Calculated properties

HISS predicts that AgCu6 (R-3) has an electronic DOS in a window of about ±0.4 eV centered on the Fermi energy of 0.218 states/eV per atom. r2SCAN meta-GGA predicts that Sr2TiTaO6 (Fm-3m) has an electronic DOS in a window of about ±0.4 eV centered on the Fermi energy of 0.208 states/eV per atom. r2SCAN+rVV10 gives a Co_Ca center in CaCu2O3 (Pmmn) (1 in 8) an electronic DOS in a window of about ±0.4 eV centered on the Fermi energy of 0.184 states/eV per atom, a spin polarization near E_F of -10.13 % and a largest atomic spin magnetic moment of 2.579 μB. vdW-DF3-opt1 gives a neutral Zr-on-Hf antisite in HfZrGe2 (R-3m) (28-atom cell) an electronic DOS in a window of about ±0.4 eV centered on the Fermi energy of 0.272 states/eV per atom. LAK predicts that a Hg_Al center (site 3 of 3) in Co2NiAl5 (R-3m) (20% Hg) has an electronic DOS in a window of about ±0.4 eV centered on the Fermi energy of 0.507 states/eV per atom, a spin polarization near E_F of -43.60 %, a total magnetic moment per cell of 4.443 μB and a largest atomic spin magnetic moment of 1.887 μB. HSE06 hybrid DFT predicts that Hf4ZnInN2 (P-6m2) has an electronic DOS in a window of about ±0.4 eV centered on the Fermi energy of 0.260 states/eV per atom. optB88-vdW predicts that a Nb_i^0 center in NbAgIn2 (P4/mmm) (32-atom cell) has an electronic DOS in a window of about ±0.4 eV centered on the Fermi energy of 0.507 states/eV per atom. r2SCAN+D3(BJ) predicts that TiCl2I (Cmcm) (remark: doubtful: the cell's symmetry or starting geometry may have kept it from a lower structure) has an electronic DOS in a window of about ±0.4 eV centered on the Fermi energy of 0.632 states/eV per atom, a spin polarization near E_F of 29.19 % and a largest atomic spin magnetic moment of 0.145 μB. DFT (PBEsol) predicts that a V_Ag^0 center (12-fold site) in Ag4CuIn (P4/mmm) (24-atom cell) has an electronic DOS in a window of about ±0.4 eV centered on the Fermi energy of 0.311 states/eV per atom. HSE06 hybrid DFT predicts that BaCuO2 (P3121) has an electronic DOS in a window of about ±0.4 eV centered on the Fermi energy of 0.350 states/eV per atom. r2SCAN+SOC predicts that VWPt6 (P-6m2) has an electronic DOS in a window of about ±0.4 eV centered on the Fermi energy of 0.760 states/eV per atom. r2SCAN meta-GGA predicts that a Cu_Co center in IrCoGa2 (P4/mmm) (1 in 8) has an electronic DOS in a window of about ±0.4 eV centered on the Fermi energy of 0.289 states/eV per atom, a spin polarization near E_F of 10.36 % and a largest atomic spin magnetic moment of 1.097 μB. HISS predicts that Cu3Au-type MnPd3 has an electronic DOS in a window of about ±0.4 eV centered on the Fermi energy of 0.452 states/eV per atom, a spin polarization near E_F of -58.37 % and a largest atomic spin magnetic moment of 4.529 μB. As measured, MnPd3 (phase not stated) has an ordered moment of 4 μB (for Mn, neutron diffraction). HSE06 hybrid DFT gives Y3IrAl3SnGe (P3) an electronic DOS in a window of about ±0.4 eV centered on the Fermi energy of 0.223 states/eV per atom. HSE06 hybrid DFT gives MgFeNi2C (P4/mmm) an electronic DOS in a window of about ±0.4 eV centered on the Fermi energy of 0.173 states/eV per atom, a spin polarization near E_F of -12.86 % and a largest atomic spin magnetic moment of 2.772 μB. HSE06+D3(BJ) predicts that a neutral Te vacancy (site 2 of 3) in HfPt3Se5Te3 (P3m1) (36-atom cell) has an electronic DOS in a window of about ±0.4 eV centered on the Fermi energy of 0.286 states/eV per atom.